Simulation summary

Q: What does r2SCAN-L give for tetragonal HfCuSi2 (P4/nmm)?
A: The calculated E_gap is 0.0 eV.

Q: What does PBEsol give for an orthorhombic Ti2GaSi3(010) slab (Amm2) (5.3 Å film)?
A: The surface energy is 2.3 J m⁻².

Q: What does PBEsol give for RuCo4Ni3 (Pmmm)?
A: The DOS near EF (about ±0.4 eV) is 1.412 states/eV per atom, the spin polarisation near the Fermi level is -27.36 % and the largest atomic spin magnetic moment is 1.662 μ_B.

Task: estimate the MACE-MPA-0 (machine-learned potential) result for the neutral H interstitial (H_i) in tetragonal AuHf (P4/nmm) (32-atom cell, from the pure elements).
Answer: ΔEf -0.7 eV